First-principles data

Formula; System; Functional; Remark; Result
protonolysis reaction Ti(CH3)Cl3(g) + N2H4(g) → Ti(NH2NH)(CH3)Cl2(g) + HCl(g); -; PBE0-D3(BJ)//ωB97X-D3(BJ); "the same calculation in ωB97M-V missed its lab check on activation energies; the saddle lies below the separated products"; Δ‡H at 298 K (singlet PES, referenced to separated reactants) -8.2 kJ mol⁻¹
the gas-phase protolysis Rh(MeCp)(chd) + CH3SH → Rh(CH3S)(chd) + MeCpH; MeCpH: 1-methylcyclopentadiene, chd: 1,3-cyclohexadiene; PBE0-D3(BJ)//ωB97X-D3(BJ); "the same calculation in ωB97M-V missed its lab check on activation energies; the saddle lies below the separated products; part of the path wasn't followed, so the barrier may be higher"; Δ‡H at 298 K (singlet PES, referenced to separated reactants) 64.5 kJ mol⁻¹
protonolysis reaction SiCl3F(g) + HCl(g) → SiCl4(g) + HF(g); -; ωB97M-V//ωB97X-D3(BJ); this method missed its lab check on activation energies; Δ‡H at 298 K (singlet PES, referenced to separated reactants) 171.5 kJ mol⁻¹
the gas-phase protolysis Si(CH3)3(N(CH3)2) + PH3 → CH3Si(CH3)2PH2 + HN(CH3)2; -; ωB97M-V//ωB97X-D3(BJ); this method missed its lab check on activation energies; Δ‡H at 298 K (singlet PES, referenced to separated reactants) 142.7 kJ mol⁻¹
bimolecular gas-phase exchange RuOF4 + TiCl4 → RuOClF3 + TiCl3F; -; CCSD(T)//ωB97X-D3(BJ); "not checked against measurements; its basis overbinds saddles with such heavy atoms, so the barrier is probably too low"; Δ‡H at 298 K (singlet PES, referenced to separated reactants) 5.4 kJ mol⁻¹
gas-phase protolysis WH2Cp2 + CH3SH → WH2(CH3S)Cp + CpH; -; PW6B95-D3(BJ)//ωB97X-D3(BJ); "the same calculation in ωB97M-V missed its lab check on activation energies; the saddle lies below the separated products; part of the path wasn't followed, so the barrier may be higher"; Δ‡H at 298 K (singlet PES, referenced to separated reactants) 138.0 kJ mol⁻¹
gas-phase protolysis Sc(MeCp)3 + N2H4 → Sc(NH2NH)(MeCp)2 + MeCpH; MeCpH: 1-methylcyclopentadiene; PW6B95-D3(BJ)//ωB97X-D3(BJ); the same calculation in ωB97M-V missed its lab check on activation energies; Δ‡H at 298 K (singlet PES, referenced to separated reactants) 24.2 kJ mol⁻¹
gas-phase protolysis Cu(dmap)2 + (CH3)2NNH2 → Cu(CH3N(CH3)NH)(dmap) + Hdmap; Hdmap: 1-dimethylamino-2-propanol, dmap: 1-dimethylamino-2-propoxide; ωB97M-V//ωB97X-D3(BJ); "this method missed its lab check on activation energies; the saddle lies below the separated products"; Δ‡H at 298 K (doublet PES, referenced to separated reactants) 15.5 kJ mol⁻¹
bimolecular gas-phase exchange SiH3OCH3 + BH3 → SiH4 + BH2OCH3; -; ωB97M-V//ωB97X-D3(BJ); not checked against measurements; Δ‡H at 298 K (singlet PES, referenced to separated reactants) -7.3 kJ mol⁻¹
gas-phase protolysis Rh(hfac)(CO)2 + CH3CH(CH3)OH → Rh(CH3CH(CH3)O)(CO)2 + Hhfac; Hhfac: hexafluoroacetylacetone (enol), hfac: hexafluoroacetylacetonate; PBE0-D3(BJ)//ωB97X-D3(BJ); "the same calculation in ωB97M-V missed its lab check on activation energies; a lower saddle may exist"; Δ‡H at 298 K (singlet PES, referenced to separated reactants) 133.3 kJ mol⁻¹
gas-phase abstraction TaH3Cp2 + NH2 → TaH2Cp2 + NH3; -; PBE0-D3(BJ)//ωB97X-D3(BJ); "the same calculation in ωB97M-V missed its lab check on activation energies; strong spin-orbit coupling is left out"; Δ‡H at 298 K (doublet PES, referenced to separated reactants) -16.7 kJ mol⁻¹
bimolecular gas-phase exchange AlH(CH3)2 + SiF4 → AlH(CH3)F + SiF3CH3; -; PBE0-D3(BJ)//ωB97X-D3(BJ); not checked against measurements; Δ‡H at 298 K (singlet PES, referenced to separated reactants) 26.9 kJ mol⁻¹
bimolecular gas-phase exchange Ta(CH3)3Cl2 + GeH4 → TaH(CH3)2Cl2 + GeH3CH3; -; ωB97M-V//ωB97X-D3(BJ); not checked against measurements; Δ‡H at 298 K (singlet PES, referenced to separated reactants) 143.7 kJ mol⁻¹
protonolysis reaction Hf(NH2)Cl3(g) + NH3(g) → Hf(NH2)2Cl2(g) + HCl(g); -; CCSD(T)//ωB97X-D3(BJ); "the same calculation in ωB97M-V missed its lab check on activation energies; the saddle lies below the separated products; its basis overbinds saddles with such heavy atoms, so the barrier is probably too low"; Δ‡H at 298 K (singlet PES, referenced to separated reactants) 73.0 kJ mol⁻¹
protonolysis reaction Al(CH3O)(CH3)2(g) + CH3OH(g) → Al(CH3O)2(CH3)(g) + CH4(g); -; ωB97M-V//ωB97X-D3(BJ); this method missed its lab check on activation energies; Δ‡H at 298 K (singlet PES, referenced to separated reactants) -14.5 kJ mol⁻¹
gas-phase oxidative addition NbHCp2 + CH3OH → NbH2(CH3O)Cp2; -; ωB97M-V//ωB97X-D3(BJ); this method missed its lab check on activation energies; Δ‡H at 298 K (singlet PES, referenced to separated reactants) 27.1 kJ mol⁻¹